DFT results

[r2SCAN] rhombohedral Sc4Pt2AuAg(11-20) [R-3m, No. 166], slab thickness = 11.7 Å: work function = 3.64 eV
[HSE06] tetragonal InP(001) [P42/mnm, No. 136], slab thickness = 6.2 Å: average nearest-neighbour interatomic distance = 2.531 Å, geometric slab thickness excluding atomic radii = 4.553 Å, shortest interatomic distance = 2.523 Å
[PBEsol] CsCl-type MgTb(110), slab thickness = 8.0 Å: net spin moment = 3.11 μB per atom
[r2SCAN] monoclinic SrYAgSe3 [P21/m, No. 11], neutral Y-site vacancy, relative to the pure elements, supercell of 24 atoms: defect formation energy = 8.31 eV
[rVV10] In3Ga3SSe5 [Cm], sheet, 2 layers: theoretical Eg^dir = 0.931 eV
[LDA (VWN)] orthorhombic TiRh2Sn [Immm, No. 71]: density of states within about 0.4 eV of the Fermi energy = 0.648 states/eV per atom
[r2SCAN] trigonal ordered Mg0.5Cd0.5Se [P3m1, No. 156], neutral Cd-site vacancy (site 1 of 3), calculated in a cell of 48 atoms: theoretical max. energy gap near EF = 1.717 eV, theoretical energy separation between the highest filled and lowest empty states = 0.000 eV
[SevenNet-0 (machine-learned potential)] LuScNb2O8 [P2]: Debye characteristic temperature from elastic data = 419.1 K
[rev-vdW-DF2] Sb3As5Se12 [Pm]: CBM effective mass = 0.32 m_e
[r2SCAN] MnCu2Al Heusler alloy: theoretical bandgap = 0.00 eV; vs experimental value: band gap = 0 eV (Heusler, metallic, no gap)
[BEEF-vdW] monoclinic Sc3Au2Ga4 [C2/m, No. 12]: density of states within about 0.4 eV of the Fermi energy = 0.528 states/eV per atom
[r2SCAN] full-Heusler Co2MnGa, Mn-site Au, 1/8 substitution (remark: doubtful): net spin magnetisation per cell = 35.66 Bohr magnetons
[r2SCAN] tetragonal Zr4AuAg(110) [P4/mmm, No. 123], slab thickness = 6.9 Å: E_surf = 1.83 J m-2
[HSE06] orthorhombic WPt2 [Immm, No. 71], W-site Mg, 1/9 substitution: density of states within about 0.4 eV of the Fermi energy = 0.389 states/eV per atom
[r2SCAN] coloradoite (HgTe), Te-site Si, 1/27 substitution: cell length a = 6.548 Å, average of the 4 shortest interatomic distances from the doping site = 2.474 Å, change in average atomic volume = -1.298 %
[HSE06] RuPtNi2Al2, (110)-cut slab, ca. 8 Å thick, outermost aluminum exchanged for copper (remark: doubtful): work function = 4.77 eV
[PBEsol] tetragonal Ni4AgAl5(110) [P4/mmm, No. 123], slab thickness = 4.1 Å: work function = 4.77 eV
[r2SCAN] VFePt2 [Pmmn] (remark: doubtful): density of states within about 0.2 eV of the Fermi energy = 0.456 states/eV per atom, near-EF spin polarization = -10.25 %, maximum site-projected spin moment = 3.168 Bohr magnetons
[r2SCAN] rhombohedral MgS2(11-20) [R-3m, No. 166], slab thickness = 5.9 Å: E_surf = 0.71 J m-2
[LDA] orthorhombic CoNiB(010) [Fdd2, No. 43], slab thickness = 4.6 Å: work function = 5.63 eV
[PBEsol] La4Ir3Cu [Pmm2], neutral Ir vacancy (site 2 of 3), 32-atom cell: density of states within about 0.4 eV of the Fermi energy = 0.625 states/eV per atom
[HSEsol] tetragonal YFePdSi2 [I-4m2, No. 119], neutral Pd-site vacancy, calculated in a cell of 25 atoms: density of states within about 0.4 eV of the Fermi energy = 0.301 states/eV per atom
[PBEsol] monoclinic Pd2Sb [Cc, No. 9], Sb-site Ge (9-fold site), 1/12 substitution: density of states within about 0.4 eV of the Fermi energy = 0.310 states/eV per atom
[HSE06] HfNbTi3C5 [R3m], neutral H interstitial, 40-atom cell: density of states within about 0.4 eV of the Fermi energy = 0.175 states/eV per atom
[r2SCAN] Ni5Cu3In4 [P3m1], Pb substituting for In (next to 3 Cu, 3 In and 8 Ni), 1 in 12: energy of substitution = 1.06 eV
[PBEsol] trigonal TaNb6MoC4 [P3m1, No. 156], neutral C-site vacancy (site 2 of 4), calculated in a cell of 48 atoms: density of states within about 0.4 eV of the Fermi energy = 0.540 states/eV per atom
[HSE06] tetragonal HfFe4Ge2(100) [P42/mnm, No. 136], slab thickness = 3.5 Å: work function = 4.28 eV
[BEEF-vdW] monoclinic HfZr5N5(100) [C2/m, No. 12], slab thickness = 9.6 Å (remark: doubtful): density of states within about 0.2 eV of the Fermi energy = 0.523 states/eV per atom
[PBEsol+SOC] NdTeCl, (001)-cut slab, ca. 8 Å thick, outermost tellurium exchanged for sulfur: electron affinity (EA) = 5.31 eV
[optB86b-vdW] tetragonal YRhBC [P4/nmm, No. 129], neutral Rh interstitial, calculated in a cell of 32 atoms: density of states within about 0.4 eV of the Fermi energy = 0.435 states/eV per atom
[r2SCAN] hexagonal Ni3Al [P63/mmc, No. 194], neutral Al-site vacancy, calculated in a cell of 24 atoms: density of states within about 0.4 eV of the Fermi energy = 0.774 states/eV per atom, near-EF spin polarization = -54.51 %, net spin magnetisation per cell = 6.756 Bohr magnetons, maximum site-projected spin moment = 0.477 Bohr magnetons
[r2SCAN] monoclinic PdAgF4(100) [C2/m, No. 12], slab thickness = 3.6 Å: density of states within about 0.2 eV of the Fermi energy = 0.246 states/eV per atom